| formula | space group | case | theory | remark | result |
|---|---|---|---|---|---|
| rutile TiO2 with 1 Sn for Ti in 8 formula units | - | (101) film clamped to the lattice of RuO2, space group P-1, the ideal rutile cell's axes, single domain at 0 K and fixed strain | LDA | the same calculation in r2SCAN+rVV10 missed its lab check; functionals disagree on whether it's polar; for one orientation of the dopants; undoped rutile TiO2 comes out much too soft | out-of-plane dielectric constant between fields of ±1 MV/cm 176; P_ind normal to the film (E = 1 MV/cm) 15.47 μC/cm2; capacitive energy density at 1 MV/cm (E ⊥ film plane) 6.71 J/cm³ |
| non-resonant production of the Hf⁺/Br⁻ ion pair by electron impact on gaseous HfBr | - | - | CCSD(T)//ωB97X-D3(BJ) | not checked against measurements; includes a large, rough spin-orbit shift; an atom's spin-orbit lowering may be too small | 0 K thermochemical limit for the reaction 7.55 eV |
| the gas-phase dissociation BClBr2⁺ → BClBr⁺ + Br | - | - | ωB97M-V//ωB97X-D3(BJ) | not checked against measurements | energy change on dissociation at 0 K 0.93 eV |
| aqueous equilibrium [NiCl3(H2O)3]⁻ ⇌ [NiCl3(OH)(H2O)]²⁻ + H2O + H⁺ | - | - | PBE0-D3(BJ)/SMD//B3LYP-D4 with no outer waters and a literature proton hydration energy | the same calculation in ωB97M-V/SMD missed its lab check; the method's mean absolute error on like measurements is 4.1 log units; a species may have a lower form | negative base-10 logarithm of the acid dissociation constant at 25 °C 17.0 |
| gas-phase reaction TaEt5 + HF → TaEt4F + C2H6 | - | - | transition-state theory on PBE0-D3(BJ) | not checked against measurements; the reactants first form a complex; the barrier from the reactants' complex may be much higher | decadic logarithm of the rate per molecule (s⁻¹) at T = 200 °C with 100 Pa of the co-reactant 2.6; decadic logarithm of the rate per molecule (s⁻¹) at T = 300 °C with 100 Pa of the co-reactant 2.6; decadic logarithm of the rate per molecule (s⁻¹) at T = 400 °C with 100 Pa of the co-reactant 2.5 |
| the gas-phase dissociation SiI(NMe2)⁺ → SiI + NMe2⁺ | - | - | ωB97M-V//ωB97X-D3(BJ) | not checked against measurements; a ground state's spin is unsure; the ion is taken intact, though it has a lower isomer | energy change on dissociation at 0 K 4.49 eV |
| gas-phase dissociation InBr3(OMe2) → InBr3 + Me2O | - | - | r2SCAN-D4//ωB97X-D3(BJ) | not checked against measurements | dissociation energy at 0 K 0.93 eV |
| perovskite SrHfO3 with 1 Sc substituting for Hf and 1 H interstitial per 8 formula units | - | lowest arrangement found, stress-free, space group P1, pseudocubic axes a ≤ b ≤ c, single domain at 0 K and fixed strain | PBEsol | the same calculation in r2SCAN+rVV10 missed its lab check | ⟨ε_s⟩ 28.4; static dielectric constant along a 26.2; static permittivity ε_b 27.9; c-axis static dielectric constant 31.2 |
| surface reaction HCOOH_ads → COOH_ads + H_ads on Mo(110) with 5.3 × 10¹⁴ cm⁻² of preadsorbed Br | - | 1.12 nm² cell | harmonic transition-state theory on rev-vdW-DF2 | this method missed its lab check on clean surfaces' barriers; the layer rearranges into a higher form than its reference, and a lower one may exist; the barrier may be too high, as the path starts above the reactants' lowest state | log10(k_1/s⁻¹), forward step, T = 200 °C 10.4; log10(k_1/s⁻¹), forward step, T = 300 °C 11.0; log10(k_1/s⁻¹), forward step, T = 400 °C 11.4; log10 of the backward rate constant in site⁻¹ s⁻¹ at 300 °C and unit coverages 4.3 |
| the reaction Ta(NH3)I* → Ta(NH3)* + I* on N-terminated ε-TaN(10-11) | - | - | rev-vdW-DF2 | this method puts whole depositions too far uphill | reaction energy at infinite separation of the adsorbed species 0.00 eV |
| Ga2O3 (amorphous) | - | O atom (bonded to 3 Ga; 3.48 Å from the defect) at an O vacancy (charge +2; the missing O was bonded to 3 Ga; nearest metals Ga at 2.2 Å, Ga at 2.3 Å, Ga at 2.7 Å, Ga at 3.3 Å and Ga at 3.8 Å) | LAK on r2SCAN geometries | such values missed their lab check; a learned potential made the glass | ¹⁷O quadrupolar coupling constant C_Q 4.76 MHz |
| Si–Ge oxidation by HO2⁻(aq) in SiGe modeled as the Si(GeH3)2F-GeH3 cluster | - | 3 further explicit waters, etchant at 1 mol/L, multistep oxidation | ωB97M-V/SMD//B3LYP-D4 | this method missed its lab check | Gibbs free energy of association of the separated reactants into the reactant complex at 25 °C 16.7 kJ/mol; ΔG of the adduct intermediate with respect to the separate reactants at 25 °C -30.7 kJ/mol; Gibbs free energy of TS2 (Ge–O bond formation, Si–Ge and O–O bond cleavage, H transfer) relative to the separated reactants at 25 °C 1.3 kJ/mol; G(product complex) − G(separated reactants) at 25 °C -454.2 kJ/mol |
| gas-phase dissociation Al(iBu)3⁺ → Al(iBu)2⁺ + iBu | - | - | ωB97M-V//ωB97X-D3(BJ) | not checked against measurements | energy change on dissociation at 0 K 1.02 eV |
| Ni(CH2CHCH2)2* + O* → Ni(CH2CHCH2)(CH2CHCH)* + OH* on Ni(111) | - | - | optB88-vdW//rev-vdW-DF2 | this method puts whole depositions too far uphill | reaction energy at infinite separation of the adsorbed species -0.29 eV |
| Si | - | substitutional Ge atom paired with H at an interstitial site, charge 0, spin 1/2, about C3v symmetry, nucleus: Ge with 1 H at 1.71 Å and 3 Si at 2.36 Å, part of the defect and with the most spin | r2SCAN on HSE06 geometries | this charge is never the stable one; probably depends on the cell's size | Voronoi spin population of the atom 0.153 electrons |
| amorphous SiO2 with 4.1 OH per nm² | - | reaction CF3C2H4SH → C3H4F3S* + H* (by S-H scission, opening one of the surface's Si-O bonds), 1.45 nm² cell, gas at 10 Pa | transition-state theory on ωB97M-V//r2SCAN+rVV10 | r2SCAN+rVV10 missed its lab check on sticking probabilities; a lower path may exist; one patch of a glass that a learned potential made; the slab has a lower form; with estimated vibrations | log10 of the rate constant from the adsorbed state in s⁻¹ at 250 °C -4.6 |
| adsorbed RhF5 on Al/Rh-terminated RhAl(110) | - | - | optB88-vdW//rev-vdW-DF2 | the same calculation in rev-vdW-DF2 missed its lab check | ΔE_ads (negative for stable adsorption) -7.57 eV; formation energy relative to Rh(s), HF(g) and H2(g) -1.30 eV |
| tungstenite (WS2) | P6_3/mmc | S vacancy defect, 2H polytype, at the measured lattice, charge 0, atom: S with 3 W at 2.37 Å, 3.2 Å from the defect | HSE06 ΔSCF on r2SCAN geometries | such values missed their lab check, which had only other elements | S 2p core-electron binding energy shift (ΔCEBE) relative to the pristine lattice -0.08 eV |
| gaseous COI2 | - | name: diiodooxocarbon | r2SCAN-D4//ωB97X-D3(BJ) | this method's mean absolute error is over its lab check's limit | ionization energy without geometry relaxation 9.37 eV |
| gas-phase dissociative ionization e⁻ + SnHEt3 → SnHEt2⁺ + C2H5 + 2 e⁻ | - | - | PBE0-D3(BJ)//ωB97X-D3(BJ) | not checked against measurements | 0 K thermochemical limit for the reaction 9.11 eV |
| non-crystalline TiO2 with 4.1 surface OH groups per square nanometer | - | reaction OH* + BuPO3H2 → O2P(OH)Bu* + H2O (BuPO3H2 = butylphosphonic acid), 1.46 nm² cell | r2SCAN+rVV10 | not checked against measurements; one patch of a glass that a learned potential made; other bonds change too; the path is probably at a poor site | ΔE_r for forming the adsorbed products from the non-interacting reactants -1.79 eV; overall reaction energy, separated reactants to separated products -1.49 eV; energy required to desorb the gaseous product 0.30 eV |
| Pca2_1 Hf0.5Zr0.5O2:(Ga,Sc) with 3.12% Ga and 3.12% Sc on the cation sublattice and 1.56% charge-compensating V_O on the O sublattice | - | stress-free, one quasi-random Hf15Zr15GaScO63 cell, uniform polarization reversal with the polar and spacer layers swapping roles | HSE06 on r2SCAN+rVV10 geometries | the band's highest image may be no saddle; another path to the same state is lower | computed VBM–CBM gap (at the transition state) 5.12 eV |
| beta-Si3N4 | - | Al-for-Si substitution paired with a C-for-N substitution, charge +1, spin 1/2, on the N site with 3 Si at a mean 1.73 Å, about C1 symmetry, nucleus: N with 2 Si at 1.71 Å and 1 Al at 1.79 Å, 3.07 Å from the atom with the most spin | r2SCAN on HSE06 geometries | in a test radical the isotropic part was over 25% off the all-electron value | a_iso(¹⁴N) 10.6 MHz; axial part b of the ¹⁴N hyperfine interaction (A∥ = a_iso + 2b) 3.20 MHz |
| 2H-MoS2 | P63/mmc | Al on Mo's site | r2SCAN+rVV10 with HSE06 band edges | a charge may not be stable; a lower state may be missing; this method missed its lab check | transition level ε(2-/3-) measured from the VBM 1.42 eV; transition level ε(2-/3-) measured down from the CBM 0.06 eV |
| CoCp2 adsorbed on bare C54-TiSi2(001) | - | coverage 0.64 per nm², intact | r2SCAN+rVV10 | not checked against measurements; partly dissociated, with a bond stretched by over 18%; the thin slab distorts; the surface is metastable, as it has a lower form | binding energy to the surface (negative if bound) -2.81 eV |
| C | Fd-3m | interstitial N, charge -1, no free-carrier scattering, 1e20 defects/cm³ | r2SCAN + T-matrix and Boltzmann transport | this method missed its lab check on dopants that give free carriers | k_L (T = 300 K, boundary scattering length 20 nm) 64.2 W/m-K; k_L (T = 300 K, boundary scattering length 100 nm) 183 W/m-K; k_L (T = 300 K, boundary scattering length 1000 nm) 414 W/m-K |
| InP(110) (clean surface) | - | C atom (in C2H6N; bonded to 3 H and N; one of 2 alike) of the adsorbed product of the step SiMe3(NMe2) → SiMe3* + NMe2*, coverage 0.68 per nm² | PBEsol ΔSCF on r2SCAN+rVV10 geometries | not checked against measurements; the product may have lower forms | C 1s core-level shift relative to C bonded to 3 H and one N in gas-phase SiMe3(NMe2) -1.54 eV |
| CCHCHCH(C)O(ads) → CHCHC(ads) + CCHO(ads) on Ir(211) | - | - | RPBE//rev-vdW-DF2 | not checked against measurements | reaction energy at infinite separation of the adsorbed species -0.77 eV |
| bare Ta(110) | - | ordered monolayer of the carboxylic acid C13H26O2 (R-COOH → RCOO* + ½ H2, R = dodecyl), 5.21 molecules per nm², 2 per cell | r2SCAN+rVV10 on rev-vdW-DF2 geometries | this kind of calculation missed its lab check; such changes were mostly too negative; a carboxylate has bent over, and binds through its carbon too | work function shift ΔΦ on coating -1.99 eV |
| low-density amorphous InGaZnO4 (4.75 g/cm³) | - | Zn atom (bonded to 4 O at 1.96 to 2.04 Å), defect-free, quenched sample 7 | HSE06 on r2SCAN geometries | such values missed their lab check; a learned potential made the glass | nuclear quadrupole coupling constant C_Q of ⁶⁷Zn -13.8 MHz |
| ordered Hf0.5Zr0.5O2 | Pc | H at an interstitial site paired with H at an interstitial site, polar orthorhombic phase, Hf and Zr in alternate (001) planes, charge -2, atom: Zr with 2 H at 1.91 to 1.96 Å and 7 O at 2.09 to 2.75 Å, 1.9 Å from the defect | PBEsol ΔSCF on r2SCAN geometries | such values missed their lab check, which had only other elements | Zr 3d core-electron binding energy shift (ΔCEBE) relative to the pristine lattice -0.72 eV |
| homogeneous gas reaction in which RhCl(CO) oxidatively adds CH4 to afford RhH(CH3)Cl(CO) | - | - | ωB97X-D3(BJ) | - | separation in the product of the carbon and hydrogen atoms whose bond was cleaved 2.50 Å; BO_Mayer(C–H) of the broken bond in the product 0.04; d(Rh–C) of the new bond in the product 2.01 Å; Mayer bond order of the new Rh-C bond in the product 1.08; d(Rh–H) of the new bond in the product 1.50 Å; Mayer bond order of the new Rh-H bond in the product 0.96 |